compound & symmetry & theory & result \\
\hline
MgCo6P4 & P-6m2, #187 & r2SCAN+SOC & MAE density 0.0071 MJ/m³; magnetocrystalline anisotropy (MCA) 0.0009 meV per magnetic atom \\
Ni2FeSi & P4/mmm & r2SCAN+SOC & MAE density 1.49 MJ/m³; magnetocrystalline anisotropy (MCA) 0.40 meV per magnetic atom \\
C14 FeBe2 & P6_3/mmc, #194 & r2SCAN+SOC & MAE density -0.23 MJ/m³; magnetocrystalline anisotropy (MCA) -0.038 meV per magnetic atom \\
FeNi2Pt & P4/mmm & r2SCAN+SOC & MAE density 1.81 MJ/m³; magnetocrystalline anisotropy (MCA) 0.18 meV per magnetic atom; anisotropy field Ba 3.6 T; hardness parameter κ 1.21; theoretical limit of the magnetic energy product (BH)_max 311 kJ/m³ \\
YCoNiP2 & I-4m2 & r2SCAN+SOC & MAE density -0.0034 MJ/m³; magnetocrystalline anisotropy (MCA) -0.0015 meV per magnetic atom \\
Pd4Pt & R-3m, #166 & r2SCAN+SOC & MAE density 3.11 MJ/m³; magnetocrystalline anisotropy (MCA) 0.29 meV per magnetic atom; anisotropy field Ba 27 T; hardness parameter κ 6.88; theoretical limit of the magnetic energy product (BH)_max 16 kJ/m³ \\
Mn3Fe & Cmmm, #65 & r2SCAN+SOC & MAE density 0.38 MJ/m³ \\
Co2FePdSe6 & R3 & r2SCAN+SOC & MAE density 0.46 MJ/m³; magnetocrystalline anisotropy (MCA) 0.17 meV per magnetic atom; anisotropy field Ba 5.5 T; hardness parameter κ 3.62; theoretical limit of the magnetic energy product (BH)_max 9 kJ/m³ \\
Sc4MnAg3 & P4/mmm, #123 & r2SCAN+SOC & MAE density 0.015 MJ/m³; magnetocrystalline anisotropy (MCA) 0.015 meV per magnetic atom \\
K3ScCr2S6 & C2/m, #12 & r2SCAN+SOC & MAE density 0.0019 MJ/m³; magnetocrystalline anisotropy (MCA) 0.0015 meV per magnetic atom \\
LaYMn4Si4 & P4/mmm, #123 & r2SCAN+SOC & MAE density 0.38 MJ/m³; magnetocrystalline anisotropy (MCA) 0.10 meV per magnetic atom \\
CrFe4 & Fmmm, #69 & r2SCAN+SOC & MAE density 0.058 MJ/m³; magnetocrystalline anisotropy (MCA) 0.0042 meV per magnetic atom; anisotropy field Ba 0.077 T; hardness parameter κ 0.14; theoretical limit of the magnetic energy product (BH)_max 112 kJ/m³ \\